* β-Si3N4(0001) surface with 6.0 NH2/nm² and 6.0 NH/nm², reaction N-Ta(NMe2)4* + NH3 → N-Ta(NH2)(NMe2)3* + HNMe2 (co-reactant's ligand exchange; following N-H* + Ta(NMe2)5 → N-Ta(NMe2)4* + HNMe2; the grafted Ta is bonded to one NH of the surface), lateral cell area of 1.50 nm²: rev-vdW-DF2//r2SCAN+rVV10 (remark: not checked against measurements) adsorption energy prior to reaction, negative for binding -0.28 eV, net reaction energy including product desorption, from separated reactants to separated products -0.09 eV, energy change from the separated reactants to the separated products, at the energetically preferred site found -0.19 eV, E_rxn with the gaseous product still adsorbed, relative to the separated reactants -0.13 eV, energy of desorption of the gaseous product 0.04 eV
* hydroxylated (0001) surface of α-quartz SiO2 with 9.7 geminal Si-OH groups per nm², etch step (*O)2SiF2 + MeOH(g) → (*O)SiF2(OCH3) + *OH (MeOH breaking the Si-O back bond), 1.44 nm² slab model: r2SCAN+rVV10 (remark: not checked against measurements) pre-reaction adsorption energy (negative = favorable) -0.84 eV, ΔE (separated reactants → product) -0.32 eV
* F-covered monoclinic HfO2(-111), 18.3 F atoms/nm², ligand transfer F* + HCl → Cl* + HF, which hands Cl to a top Hf atom (originally bonded to 5 F and 3 O), A = 1.31 nm² per surface cell: HSE06-D3(BJ)//r2SCAN+rVV10 (remark: not checked against measurements; the starting site has a lower form; the surface is metastable, as it has a lower form) pre-reaction adsorption energy, negative for a bound state -0.42 eV
* AlN(10-10) surface with one terminal Al-F bond per top-layer Al and one terminal N-H bond per top-layer N, etch step *AlF + *NH + HCl(g) → *AlF-Cl + *NH-H (HCl splitting its H-Cl bond over AlF and NH), 0.93 nm² slab model: RPBE//r2SCAN+rVV10 (remark: not checked against measurements) pre-reaction adsorption energy (negative = favorable) 0.01 eV, ΔE (separated reactants → product) 2.31 eV
* clean Si(001)-(2×1) terraces separated by rebonded SB steps, reaction SiH2Cl2(g) → SiHCl2* + H* (dissociative adsorption) at the two atoms of the upper terrace's last dimer (bare Si and bare Si), lateral cell area of 4.73 nm²: rev-vdW-DF2//r2SCAN+rVV10 (remark: not checked against measurements; the steps were kept buckled, though a level form with spins is lower in some methods) adsorption energy prior to reaction, negative for binding -0.49 eV, reaction energy ΔE, separated reactants → product -2.03 eV
* (100)-oriented Si0.5Ge0.5 with a 2×1 surface whose dimer atoms each carry one H, etch step (*Si)Si(OH)3 + H2O(g) → *SiH + Si(OH)4(g) (H2O breaking the last Si-Si back bond; once the site has reacted with 2 H2O), initial-state bond distances at the Si site: 1.63, 1.64 and 1.65 Å to O, 2.36 Å to another Si, with the 2.36 Å bond breaking, surface cell of 1.22 nm²: HSE06-D3(BJ)//r2SCAN+rVV10 with a CCSD(T) cluster correction (remark: not checked against measurements; one random arrangement of the alloy) pre-reaction adsorption energy (negative = favorable) -0.41 eV
* otherwise H-covered Si(001)-2×1, reaction Ge2H6(g) → GeH3* + GeH3* (dissociative adsorption; GeH3 goes to the Si atom and GeH3 to the As atom) at the two atoms of one dimer (bare Si and bare As), 2.36 nm² cell: HSE06-D3(BJ)//r2SCAN+rVV10 (remark: not checked against measurements) adsorption energy prior to reaction, negative for binding -0.64 eV
* H-covered Si(001)-2×1, with one C atom just under the site, reaction Si3H8(g) + H* → SiH3* + Si2H6(g) (exchange with a surface group; the molecule's Si atom gives one of its own H atoms to the leaving group, and takes the surface's) at a surface Si atom, 2.36 nm² cell: r2SCAN+rVV10 (remark: not checked against measurements) adsorption energy prior to reaction, negative for binding -0.42 eV, net reaction energy including product desorption, from separated reactants to separated products -0.18 eV, E_rxn with the gaseous product still adsorbed, relative to the separated reactants -0.38 eV, energy of desorption of the gaseous product 0.20 eV